Crystal, Symmetry, System, Method, Remark, Result
ZnGaInO4, P2/m, "tungsten substitutional on indium next to a zinc vacancy defect, with its cations ordered, on the In site with 6 O neighbours at a mean 2.19 Å, net spin 1 μB at charge +2 and 0 μB at charge +1", HSE06 + one-dimensional multiphonon theory, "the carrier changes its orbital on the way; such values missed their lab check badly, and real capture can be far faster", "hole-capture cross section of the +1 charge state at 300 K, direct multiphonon process 8.8e-21 cm²; hole-capture cross section of the +1 charge state at 150 K, direct multiphonon process 2e-23 cm²; hole-capture cross section of the +1 charge state at 450 K, direct multiphonon process 1.2e-19 cm²; Cp (300 K, direct multiphonon capture, defect charge q = +1 before capture) 7.1e-14 cm³/s; Ea(σp) near 300 K, q = +1 before capture 0.19 eV"
ordered Hf0.5Zr0.5O2, Pc, "oxygen divacancy, on the O site with 2 Hf + 2 Zr neighbours at a mean 2.19 Å and the O site with 2 Hf + 2 Zr neighbours at a mean 2.19 Å, net spin 1 μB at charge -1 and 0 μB at charge -2, in a metastable form at charge -2", DD-r2SCAN + one-dimensional multiphonon theory with HSE06 coupling, "one charge is never the lowest (negative U); from an extrapolated curve; such values missed their lab check badly, and real capture can be far faster", electron capture cross section by direct multiphonon emission at 300 K for the defect in charge state -1 5.3e-17 cm²
4H-SiC, P63mc, "chlorine substitutional on carbon next to a silicon vacancy defect, on the hexagonal site of C and the quasi-cubic site of Si, net spin 2 μB at charge +1 and 1 μB at charge 0", DD-r2SCAN + one-dimensional multiphonon theory with HSE06 coupling, "the spin is unsure; from an extrapolated curve; other routes probably dominate; such values missed their lab check badly, and real capture can be far faster", "electron capture cross section by direct multiphonon emission at 300 K for the defect in charge state +1 3.2e-24 cm²; hole-capture cross section of the 0 charge state at 300 K, direct multiphonon process 3.1e-23 cm²"
β-Si3N4, -, "boron substitutional on silicon next to a carbon substitutional on silicon, net spin 1 μB at charge 0 and 0 μB at charge -1, in a metastable form at charge 0", r2SCAN + one-dimensional multiphonon theory with HSE06 coupling, "the pair isn't bound at some charges; from an extrapolated curve; near or past the s-wave limit, so it only shows fast capture; such values missed their lab check badly, and real capture can be far faster", "hole-capture cross section of the -1 charge state at 300 K, direct multiphonon process 2.5e-13 cm²"